rhombohedral Sr4As2BrI (R-3m, No. 166); HISS; incompressibility: 29 GPa
monoclinic Cu4Pt (C2/m, No. 12); r2SCAN; N(E) within ~0.2 eV of EF: 0.313 states/eV per atom; Drude ħω_p (rms average over x, y and z): 6.653 eV; orientation-averaged ρλ product: 9.543 10⁻¹⁶ Ω m²